1. Ag2 Pt1 Zn1 [P4/mmm]: r2SCAN meta-GGA compression modulus 145 GPa
2. Cr1 Mo2 V2 [Cmcm]: r2SCAN meta-GGA Fermi-level density of states 0.55 per eV per atom
3. F6 Na1 Ti1 Tl2 [I4/mmm]: r2SCAN+U hull distance 0.0 meV atom⁻¹, D_calc 6.38 g/cm³, E_form (SOC) -2.869 eV/atom
4. Te2 Zr3 [I4/mmm]: r2SCAN+rVV10 shear modulus 37.8 GPa, elastic modulus (E) 91.6 GPa, Poisson's ratio σ 0.21, D_calc 6.86 g/cm³, incompressibility K 41.9 GPa, A^U 2.4